DFT results

At the r2SCAN level, V_C near the Al2O3/4H-SiC(0001) interface (1.4 Å from the Al2O3/4H-SiC(0001) interface (Si face, interface 1), on the SiC side, site bonded to 4 Si) (remark: one site in one model; a metastable level in HSE06; the same calculation in HSE06 missed its lab check) shows an Et − Ev (-1/-2), 4H-SiC of 2.34 eV.
At the TASK level, interstitial C near the interface of SiO2 on 4H-SiC(1-100) (1.1 Å into the amorphous SiO2 from interface 1, bonded to 1 C + 1 O at charge +2, bonded to 1 O + 2 Si at charge -2) (remark: one site in one model; includes a wider rearrangement of the stack; its rebonding leaves an atom further out short of a bond; the defect moves or rebonds away from this site; its depth differs with its charge; the same calculation in HSE06 missed its lab check) shows an Et − Ev (+1/0), 4H-SiC of 2.31 eV.